Calculated properties

Task: estimate the r2SCAN ΔSCF on r2SCAN+rVV10 geometries result for a surface Ir atom (bonded to H and 9 Ir, and to P of the adsorbate; 1.1 Å below the adsorbate-free surface's top heavy atom) beside reacted PH3 (split into HP (on Ir and O), OH (with O from the slab, with no bond to the surface) and H (on Ir)) on (2×2) phase of fcc-site O on Ir(111) at 1/4 ML coverage (adsorption density 0.98 nm⁻²) (remark: its lab check passed, but had no case like this; other products may be lower).
Answer: Ir 4f7/2 core-level binding energy relative to EF (calibrated against one experimental peak) 60.81 eV, Ir 4f7/2 core-level shift with respect to the substrate line 0.00 eV, Ir 4f7/2 CLS in the initial-state approximation, relative to the substrate peak -0.22 eV and Ir 4f7/2 final-state shift vs. the substrate line 0.22 eV